amorphous InGaZnO4 of low density (5.53 g/cm³), In atom (bonded to 5 O at 2.11 to 2.18 Å), defect-free, quenched sample 8 | r2SCAN (remark: such values missed their lab check, which had only other elements; a learned potential made the glass) | indium-115 quadrupolar coupling C_Q: 246 MHz | EFG tensor asymmetry: 0.26